Calculated properties

* the reaction RhF6(g) + B2H6(g) → Rh(s) + 2 BF3(g) + 3 H2(g): ωB97M(2) with measured sublimation enthalpies (remark: the same calculation in ωB97M-V missed its lab check) ΔH(298 K) of reaction -16.41 eV
* the reaction Cu(hfac)(vtms)(g) + 3 Al(C2H5)3(g) → CuAl2(s) + Al(C2H5)2(hfac)(g) + vtms(g) + 7 C2H4(g) + 7/2 H2(g), hfac: hexafluoroacetylacetonate, vtms: vinyltrimethylsilane, SiC5H12: ωB97M(2) with measured sublimation enthalpies and rev-vdW-DF2's formation energy of the solid (remark: the same calculation in ωB97M-V missed its lab check) ΔH(298 K) of reaction 3.63 eV
* the reaction RuCp2(g) + 10 NH3(g) → Ru(s) + 10 HCN(g) + 15 H2(g): CCSD(T) with measured sublimation enthalpies ΔH(298 K) of reaction 16.07 eV
* reaction 3 Rh(CH2CHCH2)3(g) + 4/3 Si3H8(g) → Rh3Si4(s) + 9 CH3CHCH2(g) + 5/6 H2(g): ωB97M-V with measured sublimation enthalpies and rev-vdW-DF2's formation energy of the solid (remark: this method missed its lab check) ΔH(298 K) of reaction -13.54 eV